{"compound": "bare monoclinic HfO2(-111)", "system": "C atom (in C12H10Co2O6; bonded to 3 C and Co) of reacted dicobalt hexacarbonyl tert-butylacetylene (rearranged), coverage 0.76 per nm²", "method": "r2SCAN+rVV10", "remark": "other products may be lower", "shortest C-C bond distance [Å]": 1.42, "d_max(C–C) [Å]": 1.51, "d(C–Co) [Å]": 2.11, "z − z(top heavy atom of the adsorbate-free surface) [Å]": 3.2}
{"compound": "α-cristobalite SiO2(101) with 4.9 single silanols per nm²", "system": "C atom (in C7H9O3Ru; bonded to 3 C and Ru) of the adsorbed product of the step O-Ru(EtCp)* + O3 → O-Ru(EtCpO3)* (earlier: Ru(EtCp)(dmpd) binds at O-H and loses dmpd as Hdmpd; dmpd = 2,4-dimethylpentadienyl), coverage 0.61 per nm²", "method": "r2SCAN+rVV10", "remark": "the product may have lower forms", "shortest C-C bond distance [Å]": 1.45, "d_max(C–C) [Å]": 1.51, "d(C–Ru) [Å]": 2.10, "z − z(top heavy atom of the adsorbate-free surface) [Å]": 2.2}
{"compound": "bare TiN(100)", "system": "C atom (in C11H10Co2O5; bonded to 2 C and 2 Co) of the adsorbed product of the step CCTBA → CO* + C11H10Co2O5* (CCTBA dissociates at its Co-C bond), coverage 0.86 per nm²", "method": "r2SCAN+rVV10", "remark": "the product may have lower forms", "shortest C-C bond distance [Å]": 1.31, "d_max(C–C) [Å]": 1.50, "minimum bond distance r_min(C–Co) [Å]": 1.94, "largest bonded C–Co distance [Å]": 2.19, "z − z(top heavy atom of the adsorbate-free surface) [Å]": 4.3}
{"compound": "(0001) face of beta-Si₃N₄ bearing 6.0 NH₂ and 6.0 NH species per square nanometre", "system": "C atom (in a molecule with no bond to the surface; bonded to 2 C and 2 Co) of intact adsorbed dicobalt hexacarbonyl tert-butylacetylene, coverage = 0.67/nm2", "method": "r2SCAN+rVV10", "shortest C-C bond distance [Å]": 1.34, "d_max(C–C) [Å]": 1.50, "d(C–Co) [Å]": 1.97, "z − z(top heavy atom of the adsorbate-free surface) [Å]": 3.4}
{"compound": "hydroxylated monoclinic ZrO2(-111), with 4.5 bridging OH per nm²", "system": "C atom (bonded to 3 C and Hf; one of 2 alike) of intact adsorbed Hf(MeCp)2Me(OMe), coverage 0.75 per nm²", "method": "r2SCAN+rVV10", "shortest C-C bond distance [Å]": 1.40, "d_max(C–C) [Å]": 1.49, "d(C–Hf) [Å]": 2.69, "z − z(top heavy atom of the adsorbate-free surface) [Å]": 2.8}